Within r²SCAN+rVV10, AgSbSe$_2$ [C2/c, no. 15] is found to have a Se 4p-band center vs. VBM (occupied states) of -3.04 eV. Fr$_2$O$_8$P$_2$Zr [P-3m1, no. 164] was studied in r2SCAN meta-GGA, where its atomic volume equals 19 Å^3/atom. F$_6$VY [Fm-3m, no. 225] was studied in r²SCAN+U, where its electric field gradient V$_{zz}$ at Y equals 0.137 ×10²¹ V/m², its asymmetry parameter η of the Y EFG tensor equals 0.00, its electric field gradient V$_{zz}$ at V equals 8.49 ×10²¹ V/m², its asymmetry parameter η of the V EFG tensor equals 0.00, its V quadrupolar coupling magnitude equals 10.7 MHz and its highest-frequency V NQR line equals 2.29 MHz. Within r2SCAN meta-GGA, GdNbO$_6$Ra$_2$ [Fm-3m, no. 225] is found to have a formation energy of -3.3 eV/atom.